Calculated properties

a mean-field microkinetic model on RPBE//rev-vdW-DF2 (worse than guessing on published processes) run on Ru growth on Ru(10-11) by thermal ALD (RuCp2 → O2 → H2), doses: 10 Pa for 2 s then 100 Pa for 10 s then 100 Pa for 10 s, with 5 s purges (remark: this model missed its lab check; the model has no sink for the precursor's carbon, so any that stays limits growth; etching; that may be false, as this functional puts deposition too far uphill) finished: net Ru deposition per ALD cycle at 300 °C = -0.22 atoms/nm²